Calculated properties

formula	space group	case	method	remark	substitutional energy [eV]
monoclinic ordered Cd0.2Hg0.8Te	Cm, #8	Ga_{Hg} center (site 2 of 2), 1 of 12 replaced	optB86b-vdW	doubtful: it includes the strain energy of another functional's geometry	-0.04
orthorhombic Mo4C3Si	Pmm2, #25	In_{Si} center, 1 of 4 replaced	MS-PBEl	doubtful: it includes the strain energy of another functional's geometry	4.30
orthorhombic InGaAsSb	Pmn21, #31	Pb_{Ga} center, 1 of 8 replaced	PBEsol	-	1.13
trigonal LaIrSbO6	P312, #149	F_{O} center, 1 of 18 replaced	PBEsol	-	-0.66
hexagonal LaRh6Ge3As	P-6m2, #187	Bi_{Ge} center, 1 of 9 replaced	SCAN+rVV10	doubtful: it includes the strain energy of another functional's geometry	2.15
stannite-type Cu2CdGeTe4	-	Mn_{Cu} center, 1 of 8 replaced	PBEsol	-	0.64
L12 CrPt3	Pm-3m, #221	Zr_{Cr} center, 1 of 8 replaced	PBEsol	-	-2.90
rhombohedral Ag4Mn3Te8	R-3m, #166	Cr_{Mn} center, 1 of 6 replaced	r2SCAN	-	-0.06
trigonal YbPdTl	P31m, #157	Zr_{Yb} center, 1 of 9 replaced	PET-OMat-S (machine-learned potential)	-	0.81
orthorhombic nickel(II) selenate (NiSeO4)	Cmcm, #63	Nb_{Se} center, 1 of 6 replaced	SCAN+rVV10	doubtful: it includes the strain energy of another functional's geometry	-5.85
hexagonal lanthanum yttriate (LaYO3)	P-6m2, #187	Ba_{La} center, 1 of 6 replaced	PET-MAD-S 1.6 (machine-learned potential)	-	3.36
NbPd2Al	P4/mmm	Hg substituting for Al, 1 in 8	MS-B86bl	doubtful: it includes the strain energy of another functional's geometry	2.17